First-principles data

rocksalt MgO, point defect Sn(Mg), neutral charge state by PBEsol (partly with r2SCAN force constants) + T-matrix (remark: not checked against measurements) → minimum resonant phonon-scattering frequency, sharp or broad, from the phase shifts δ(ω) 3.7 THz